Computed values

| compound | system | method | remark | common logarithm of the net per-site reaction rate in s⁻¹ at 150 °C, competition from other reactions ignored | common logarithm of the net per-site reaction rate in s⁻¹ at 250 °C, competition from other reactions ignored | common logarithm of the net per-site reaction rate in s⁻¹ at 350 °C, competition from other reactions ignored | common logarithm of the net per-site reaction rate in s⁻¹ at 450 °C, competition from other reactions ignored |
|---|---|---|---|---|---|---|---|
| amorphous Ta2O5 with 4.7 OH per nm² | reaction HfCp2Me2 → Hf(C5H5)2Me* + Me* (HfCp2Me2 = bis(cyclopentadienyl)dimethylhafnium), 1.27 nm² cell, gas at 10 Pa | transition-state theory on HSE06-D3(BJ)//r2SCAN+rVV10 | r2SCAN+rVV10 missed its lab check on sticking probabilities; one patch of a glass that a learned potential made; the product can fall back, so it assumes a further step that takes 1 s; the slab has a lower form; with estimated vibrations | 2.3 | 1.2 | -1.4 | -3.4 |